First-principles data

corundum (Al<sub>2</sub>O<sub>3</sub>), iridium in an interstitial position (Ir<sub>i</sub>), charge state 0, total spin 1/2, approximate point group C1 / PBEsol on HSE06 geometries (remark: this charge is never the stable one) / total spin-up minus spin-down population of the Al atoms: 0.00 electrons / total spin-up minus spin-down population of the Ir atoms: 0.69 electrons / total spin-up minus spin-down population of the O atoms: 0.30 electrons
2H-AlN, aluminum vacancy paired with a gallium dopant on an aluminum site (VAl–GaAl), spin-3/2 center with charge 0, near-Cs symmetry / HSE06 hybrid DFT / total spin-up minus spin-down population of the Al atoms: 0.01 electrons / total spin-up minus spin-down population of the Ga atoms: 0.00 electrons / total spin-up minus spin-down population of the N atoms: 3.00 electrons